Calculated properties

- gas-phase dissociation GeMeCl3 → GeCl3 + CH3: PBE0-D3(BJ)//ωB97X-D3(BJ) (remark: not checked against measurements) bond dissociation energy at 0 K 3.25 eV
- the gas-phase dissociation AlF3(CO) → AlF3 + CO: PBE0-D3(BJ)//ωB97X-D3(BJ) (remark: not checked against measurements) bond dissociation energy at 0 K 0.64 eV
- reaction LaCl(g) → La(g) + Cl(g): B2GP-PLYP-D3(BJ)//ωB97X-D3(BJ) (remark: not checked against measurements; includes a large, rough spin-orbit shift; a ground state's spin is unsure; spin-contaminated; an atom's spin-orbit lowering may be too small) bond dissociation energy at 0 K 5.17 eV
- gas-phase dissociation InMe(SiMe3) → In(SiMe3) + CH3: r²SCAN-D4//ωB97X-D3(BJ) (remark: not checked against measurements) bond dissociation energy at 0 K 1.43 eV